DFT results

Within HSE06 hybrid DFT, NaLi4NBr2 (11-20) in #166 (5.7 Å film) is found to have a calculated lowest direct band-gap energy E_dir of 2.431 eV.